Relaxed structures from a DFT study of Sn on C's site at the 30° Shockley partial in C (Fd-3m)

They can include metastable forms and reference structures, such as a clean host or a free molecule. Learned potentials proposed many of the starting structures, and made any amorphous part.

The defect in the dipole's cell (C575Sn, charge +1, net moment 1 μB), relaxed in r2SCAN:
576
Lattice="13.4648 -12.3769 0.6472 12.7765 12.3769 -0.4994 0 0 10.0687" pbc="T T T"
C 7.866 5.888 -0.162
C 10.815 3.849 -0.055
C 7.864 4.336 -0.15
C 16.618 4.388 -0.078
C 12.26 5.908 -0.051
C 16.61 5.917 -0.088
C 9.336 6.42 -0.102
C 18.055 6.434 -0.13
C 9.353 7.976 -0.082
C 9.402 1.778 -0.023
C 13.771 1.803 0.009
C 10.847 2.307 -0.017
C 15.205 2.326 -0.014
C 15.178 3.864 -0.046
C 12.268 4.367 -0.044
C 13.714 6.422 -0.048
C 13.725 7.961 -0.031
C 10.833 8.484 -0.031
C 15.175 8.471 -0.042
C 10.901 10.031 0.034
C 15.2 10.01 -0.004
C 12.356 10.546 0.049
C 8.116 -0.295 0.133
C 12.392 -0.261 0.082
C 9.507 0.234 0.075
C 8.141 -1.855 0.205
C 16.791 -1.786 0.186
C 18.374 -4.372 0.311
C 6.736 -3.942 0.311
C 6.735 -2.456 0.302
C 5.281 -4.428 0.373
C 19.851 -3.85 0.382
C 19.845 -2.251 0.383
C 3.856 -1.861 0.469
C 21.405 -1.754 0.619
C 3.888 -0.284 0.562
C 2.508 0.25 0.626
C 2.631 1.813 0.744
C 25.893 -0.261 0.772
C 24.477 0.274 0.809
C 4.13 2.313 0.806
C 21.517 -0.204 0.873
C 4.16 3.858 0.865
C 21.671 2.399 0.995
C 21.683 3.919 1.009
C 5.644 4.35 0.98
C 7.124 6.434 1.049
C 20.232 1.912 1.113
C 8.61 3.831 1.143
C 18.787 4.417 1.108
C 18.782 5.935 1.105
C 6.027 -0.439 1.201
C 7.183 1.739 1.156
C 15.941 1.819 1.245
C 8.64 2.287 1.19
C 17.368 2.354 1.202
C 13.002 3.855 1.224
C 17.348 3.888 1.168
C 10.073 4.36 1.182
C 14.448 4.373 1.213
C 10.067 5.909 1.173
C 14.439 5.91 1.205
C 11.531 6.422 1.204
C 15.886 6.425 1.184
C 11.547 7.965 1.225
C 15.892 7.956 1.195
C 13.01 8.479 1.24
C 14.565 -0.253 1.33
C 18.887 -0.193 1.319
C 11.653 0.251 1.331
C 15.994 0.275 1.304
C 11.591 1.794 1.265
C 13.032 2.315 1.256
C 13.053 10.023 1.287
C 14.504 10.537 1.285
C 11.757 -10.535 1.389
C 13.212 -10.025 1.389
C 13.241 -8.483 1.431
C 14.702 -7.976 1.447
C 11.784 -4.375 1.45
C 13.227 -3.86 1.439
C 13.187 -2.318 1.406
C 10.283 -1.817 1.416
C 14.622 -1.799 1.4
C 10.224 -0.274 1.359
C 7.347 0.199 1.351
C 10.352 -7.955 1.471
C 10.353 -6.424 1.48
C 14.71 -6.432 1.465
C 11.799 -5.912 1.46
C 16.172 -5.923 1.496
C 16.16 -4.374 1.484
C 8.885 -3.882 1.495
C 17.623 -3.854 1.526
C 8.859 -2.346 1.463
C 17.583 -2.303 1.479
C 6.011 -1.911 1.55
C 19.05 -1.749 1.532
C 20.216 0.44 1.462
C 19.117 -6.46 1.622
C 7.456 -5.934 1.559
C 7.45 -4.415 1.555
C 20.598 -4.371 1.689
C 4.56 -3.916 1.657
C 4.576 -2.394 1.672
C 22.083 -3.87 1.805
C 4.74 0.211 1.795
C 22.122 -2.319 1.87
C 23.631 -1.816 1.933
C 1.791 -0.271 1.868
C 0.374 0.26 1.905
C 23.747 -0.25 2.046
C 22.363 0.284 2.108
C 4.866 1.762 2.06
C 22.393 1.862 2.198
C 6.386 2.242 2.304
C 6.385 3.817 2.287
C 20.959 4.429 2.291
C 7.858 5.912 2.343
C 19.503 2.458 2.359
C 19.502 3.943 2.352
C 7.86 4.346 2.359
C 16.619 4.391 2.438
C 16.611 5.919 2.429
C 9.33 6.428 2.412
C 18.057 6.434 2.387
C 9.343 7.983 2.433
C 18.113 0.301 2.527
C 9.394 1.775 2.496
C 13.772 1.804 2.524
C 18.09 1.862 2.454
C 10.844 2.305 2.501
C 15.206 2.327 2.501
C 10.813 3.848 2.461
C 15.179 3.865 2.47
C 12.267 4.366 2.473
C 12.26 5.907 2.465
C 13.715 6.422 2.469
C 13.727 7.962 2.485
C 10.821 8.487 2.483
C 15.18 8.474 2.474
C 10.863 10.033 2.535
C 15.216 10.015 2.51
C 13.917 -10.549 2.633
C 12.396 -0.26 2.597
C 16.719 -0.236 2.582
C 9.467 0.236 2.606
C 13.826 0.261 2.577
C 12.337 10.547 2.558
C 11.052 -10.01 2.674
C 15.388 -10.037 2.657
C 11.071 -8.472 2.709
C 15.424 -8.494 2.706
C 12.521 -7.965 2.699
C 12.526 -6.426 2.714
C 13.979 -5.916 2.717
C 9.615 -4.386 2.741
C 13.963 -4.374 2.707
C 11.052 -3.865 2.708
C 15.415 -3.859 2.718
C 11.018 -2.326 2.675
C 15.371 -2.315 2.676
C 8.118 -1.837 2.727
C 12.448 -1.805 2.651
C 16.817 -1.786 2.682
C 8.024 -0.304 2.661
C 16.898 -7.992 2.755
C 8.183 -6.433 2.794
C 16.908 -6.44 2.773
C 9.627 -5.916 2.751
C 18.38 -5.931 2.84
C 18.375 -4.366 2.821
C 6.717 -3.899 2.832
C 6.702 -2.355 2.824
C 5.279 -4.419 2.892
C 19.854 -3.836 2.89
C 19.856 -2.264 2.855
C 3.892 -1.86 2.983
C 21.402 -1.775 3.113
C 3.994 -0.303 3.066
C 2.556 0.245 3.125
C 20.269 0.436 3.17
C 25.875 -0.261 3.295
C 21.584 -0.219 3.322
C 24.455 0.271 3.331
C 2.643 1.809 3.254
C 4.136 2.305 3.317
C 4.163 3.856 3.378
C 20.256 1.908 3.535
C 21.679 2.401 3.49
C 21.686 3.92 3.519
C 5.644 4.35 3.493
C 18.786 4.418 3.634
C 18.782 5.935 3.629
C 7.121 6.436 3.562
C 18.957 -0.189 3.745
C 7.161 1.732 3.681
C 8.633 2.281 3.705
C 17.365 2.362 3.713
C 8.607 3.828 3.655
C 13.002 3.855 3.74
C 17.346 3.89 3.686
C 10.071 4.358 3.697
C 14.447 4.373 3.73
C 10.066 5.908 3.686
C 14.439 5.909 3.722
C 11.531 6.421 3.718
C 15.885 6.424 3.702
C 11.546 7.966 3.736
C 15.891 7.953 3.714
C 14.56 -0.252 3.848
C 11.656 0.251 3.84
C 15.984 0.276 3.82
C 11.592 1.794 3.78
C 15.938 1.821 3.762
C 13.033 2.315 3.772
C 13.01 8.479 3.752
C 13.053 10.022 3.792
C 14.506 10.537 3.792
C 11.75 -10.538 3.907
C 13.208 -10.025 3.908
C 13.239 -8.483 3.948
C 13.184 -2.318 3.918
C 10.285 -1.817 3.928
C 14.616 -1.799 3.906
C 10.231 -0.273 3.866
C 7.271 0.197 3.935
C 10.352 -7.954 3.986
C 14.701 -7.975 3.964
C 10.353 -6.424 3.997
C 14.709 -6.431 3.981
C 11.799 -5.912 3.977
C 16.172 -5.921 4.011
C 11.783 -4.375 3.967
C 16.159 -4.372 3.998
C 8.886 -3.882 4.006
C 13.226 -3.86 3.955
C 17.623 -3.849 4.033
C 8.861 -2.346 3.975
C 17.581 -2.294 3.972
C 19.063 -1.736 3.967
C 19.116 -6.459 4.135
C 7.456 -5.933 4.068
C 7.451 -4.416 4.062
C 20.592 -4.367 4.204
C 4.556 -3.92 4.179
C 4.566 -2.401 4.209
C 5.985 -1.907 4.161
C 22.077 -3.866 4.329
C 22.114 -2.313 4.386
C 23.616 -1.813 4.448
C 1.801 -0.272 4.37
C 4.66 0.216 4.378
C 0.383 0.26 4.407
C 5.971 -0.436 4.525
C 23.699 -0.246 4.577
C 22.258 0.304 4.632
C 4.844 1.77 4.588
C 22.358 1.861 4.715
C 6.378 2.251 4.823
C 6.382 3.816 4.803
C 20.961 4.421 4.806
C 7.865 5.889 4.848
C 18.103 1.86 4.949
C 19.534 2.358 4.869
C 19.522 3.901 4.864
C 7.862 4.337 4.869
C 16.61 5.917 4.947
C 9.334 6.421 4.926
C 18.055 6.434 4.905
C 9.35 7.978 4.948
C 18.179 0.351 5
C 9.402 1.778 5.01
C 13.77 1.803 5.042
C 10.847 2.308 5.016
C 15.205 2.327 5.018
C 10.814 3.849 4.978
C 15.178 3.865 4.987
C 12.267 4.367 4.99
C 16.618 4.389 4.955
C 12.259 5.908 4.982
C 13.713 6.422 4.986
C 13.725 7.961 5.001
C 10.831 8.485 4.994
C 15.174 8.471 4.991
C 10.892 10.031 5.036
C 15.2 10.01 5.028
C 13.921 -10.55 5.145
C 12.391 -0.261 5.116
C 16.74 -0.228 5.072
C 9.507 0.234 5.109
C 13.822 0.26 5.094
C 12.352 10.546 5.063
C 11.039 -10.015 5.191
C 15.391 -10.039 5.17
C 11.066 -8.475 5.226
C 15.424 -8.496 5.221
C 12.519 -7.967 5.216
C 12.525 -6.427 5.23
C 13.978 -5.916 5.234
C 13.963 -4.374 5.223
C 11.052 -3.865 5.226
C 15.413 -3.858 5.231
C 11.017 -2.325 5.193
C 15.354 -2.31 5.174
C 8.141 -1.855 5.24
C 12.449 -1.805 5.168
C 16.778 -1.783 5.165
C 8.116 -0.295 5.167
C 16.898 -7.996 5.27
C 8.181 -6.433 5.31
C 16.906 -6.444 5.288
C 9.626 -5.916 5.268
C 9.613 -4.385 5.258
C 18.367 -4.37 5.333
C 6.736 -3.942 5.346
C 6.735 -2.456 5.337
C 19.798 -2.231 5.305
C 18.377 -5.937 5.354
C 5.281 -4.428 5.408
C 19.833 -3.84 5.4
C 3.856 -1.861 5.503
C 21.396 -1.75 5.638
C 3.888 -0.284 5.595
C 2.508 0.249 5.659
C 25.89 -0.261 5.797
C 24.473 0.274 5.833
C 2.629 1.811 5.777
C 4.129 2.31 5.838
C 21.512 -0.205 5.905
C 4.157 3.853 5.897
C 21.669 2.399 6.023
C 21.682 3.919 6.04
C 5.641 4.343 6.01
C 20.232 1.911 6.146
C 18.787 4.415 6.142
C 18.783 5.934 6.139
C 7.136 6.393 6.06
C 6.027 -0.439 6.236
C 7.183 1.74 6.189
C 8.64 2.288 6.221
C 17.369 2.353 6.228
C 8.611 3.832 6.173
C 17.348 3.886 6.201
C 10.073 4.359 6.214
C 14.448 4.373 6.247
C 10.068 5.907 6.205
C 14.439 5.909 6.239
C 11.531 6.422 6.236
C 15.886 6.424 6.219
C 15.892 7.955 6.229
C 18.849 -1.62 6.289
C 18.837 -0.137 6.27
C 15.994 0.278 6.329
C 11.591 1.794 6.3
C 15.941 1.819 6.276
C 13.033 2.314 6.29
C 13.002 3.855 6.258
C 11.548 7.967 6.255
C 13.01 8.479 6.271
C 13.05 10.023 6.313
C 14.502 10.536 6.315
C 11.756 -10.535 6.418
C 13.21 -10.026 6.421
C 13.19 -2.317 6.438
C 17.515 -2.278 6.441
C 14.627 -1.797 6.424
C 10.225 -0.273 6.393
C 14.566 -0.252 6.361
C 7.347 0.199 6.386
C 11.654 0.251 6.366
C 13.24 -8.484 6.463
C 10.351 -7.955 6.504
C 14.7 -7.978 6.48
C 10.353 -6.424 6.514
C 14.708 -6.433 6.497
C 11.799 -5.912 6.494
C 16.17 -5.927 6.528
C 11.785 -4.375 6.484
C 16.159 -4.374 6.516
C 8.885 -3.882 6.529
C 13.229 -3.859 6.473
C 17.618 -3.854 6.545
C 8.859 -2.346 6.498
C 10.284 -1.816 6.451
C 20.208 0.433 6.478
C 19.112 -6.476 6.649
C 7.456 -5.934 6.593
C 7.45 -4.416 6.59
C 6.01 -1.911 6.584
C 20.608 -4.447 6.715
C 4.559 -3.916 6.691
C 4.575 -2.394 6.707
C 4.739 0.21 6.829
C 22.104 -3.883 6.85
C 22.217 -2.308 6.904
C 23.677 -1.816 6.941
C 1.79 -0.272 6.899
C 0.372 0.259 6.936
C 23.762 -0.242 7.072
C 22.383 0.317 7.134
C 4.865 1.76 7.094
C 22.4 1.876 7.224
C 6.386 2.24 7.339
C 6.385 3.813 7.322
C 20.959 4.428 7.325
C 19.504 2.453 7.394
C 19.503 3.94 7.386
C 7.863 4.338 7.394
C 7.867 5.893 7.382
C 9.337 6.419 7.449
C 18.058 6.433 7.422
C 9.394 1.777 7.531
C 18.089 1.864 7.49
C 10.844 2.305 7.535
C 15.209 2.325 7.536
C 10.813 3.848 7.496
C 15.18 3.864 7.505
C 12.267 4.366 7.508
C 16.621 4.387 7.473
C 12.26 5.908 7.5
C 16.612 5.917 7.464
C 13.714 6.422 7.503
C 9.358 7.975 7.473
C 13.727 7.963 7.519
C 10.833 8.485 7.519
C 15.179 8.474 7.508
C 15.212 10.015 7.544
C 12.399 -0.26 7.633
C 16.713 -0.229 7.615
C 9.467 0.237 7.64
C 13.83 0.26 7.611
C 18.103 0.311 7.553
C 13.774 1.803 7.56
C 10.888 10.032 7.574
C 12.347 10.546 7.593
C 13.915 -10.551 7.666
C 11.057 -10.004 7.705
C 15.385 -10.041 7.69
C 11.074 -8.469 7.742
C 15.419 -8.502 7.74
C 12.523 -7.963 7.733
C 12.527 -6.425 7.748
C 13.966 -4.373 7.742
C 11.054 -3.865 7.743
C 11.021 -2.326 7.71
C 15.373 -2.312 7.712
C 12.453 -1.805 7.686
C 16.808 -1.773 7.706
C 8.024 -0.303 7.695
C 16.888 -8.007 7.789
C 16.894 -6.465 7.807
C 8.183 -6.434 7.828
C 9.627 -5.916 7.785
C 13.98 -5.915 7.751
C 9.616 -4.386 7.775
C 15.419 -3.857 7.753
Sn 19.953 -2.218 7.761
C 8.118 -1.837 7.761
C 18.349 -5.977 7.874
C 5.279 -4.419 7.926
C 18.358 -4.441 7.866
C 6.717 -3.899 7.867
C 6.702 -2.355 7.858
C 19.847 -4.136 7.966
C 3.89 -1.86 8.017
C 3.993 -0.304 8.1
C 21.729 -1.661 8.247
C 2.555 0.244 8.159
C 20.288 0.427 8.22
C 25.881 -0.261 8.329
C 2.641 1.807 8.289
C 21.671 -0.159 8.381
C 24.465 0.273 8.368
C 4.134 2.302 8.352
C 4.16 3.849 8.414
C 21.684 2.405 8.527
C 5.643 4.34 8.532
C 20.258 1.906 8.572
C 21.687 3.921 8.554
C 7.139 6.393 8.628
C 7.161 1.732 8.717
C 8.633 2.282 8.742
C 8.607 3.829 8.695
C 17.348 3.886 8.725
C 10.072 4.357 8.733
C 18.787 4.416 8.67
C 10.068 5.905 8.725
C 18.782 5.934 8.664
C 15.885 6.423 8.736
C 15.89 7.953 8.748
C 18.939 -0.17 8.818
C 11.593 1.794 8.815
C 15.94 1.818 8.802
C 13.034 2.314 8.807
C 17.368 2.352 8.757
C 13.003 3.855 8.775
C 14.448 4.372 8.764
C 14.439 5.909 8.756
C 11.532 6.421 8.755
C 11.55 7.965 8.776
C 13.012 8.478 8.79
C 13.053 10.022 8.833
C 14.506 10.537 8.83
C 11.753 -10.535 8.942
C 13.209 -10.025 8.942
C 14.627 -1.798 8.949
C 10.232 -0.272 8.901
C 14.564 -0.253 8.888
C 11.658 0.251 8.875
C 15.989 0.274 8.863
C 13.239 -8.483 8.983
C 10.354 -7.953 9.021
C 14.7 -7.977 8.999
C 10.354 -6.423 9.031
C 14.708 -6.432 9.017
C 11.8 -5.911 9.011
C 16.17 -5.928 9.048
C 11.785 -4.375 9.001
C 16.16 -4.374 9.037
C 8.886 -3.883 9.04
C 13.23 -3.859 8.991
C 8.861 -2.346 9.009
C 13.19 -2.318 8.957
C 17.562 -2.291 9.048
C 10.286 -1.817 8.962
C 7.27 0.198 8.97
C 7.456 -5.935 9.103
C 7.451 -4.416 9.096
C 17.626 -3.866 9.083
C 19.114 -6.48 9.179
C 4.555 -3.92 9.214
C 4.565 -2.401 9.243
C 5.985 -1.907 9.195
C 20.605 -4.444 9.265
C 18.905 -1.646 9.29
C 22.099 -3.876 9.365
C 1.802 -0.273 9.407
C 4.66 0.216 9.413
C 0.384 0.259 9.445
C 22.214 -2.301 9.473
C 23.672 -1.816 9.529
C 5.971 -0.436 9.559
C 23.723 -0.24 9.628
C 4.844 1.769 9.624
C 22.291 0.336 9.685
C 22.37 1.876 9.76
C 6.383 3.814 9.844
C 20.962 4.42 9.842
C 6.379 2.25 9.861
C 19.535 2.356 9.91
C 19.522 3.9 9.9
C 18.108 1.854 10.009
C 16.747 -0.235 10.128
C 13.823 0.259 10.131
C 18.185 0.329 10.093
C 13.921 -10.55 10.181
C 11.045 -10.007 10.229
C 15.391 -10.039 10.206
C 11.018 -2.325 10.227
C 15.364 -2.313 10.237
C 12.45 -1.805 10.204
C 11.07 -8.471 10.262
C 15.424 -8.496 10.256
C 12.521 -7.965 10.252
C 16.898 -7.997 10.307
C 8.181 -6.433 10.345
C 12.526 -6.426 10.266
C 16.907 -6.444 10.326
C 9.626 -5.917 10.303
C 13.979 -5.916 10.27
C 9.613 -4.385 10.293
C 13.964 -4.374 10.26
C 11.052 -3.865 10.26
C 15.415 -3.86 10.273
C 18.379 -5.939 10.395
